First-principles data

| crystal | space group | theory | calculated maximum gap around the Fermi energy [eV] | calculated electronic gap between occupied and empty levels [eV] |
|---|---|---|---|---|
| Cs3KS2 | P-4m2 | TPSSh | 2.915 | 2.915 |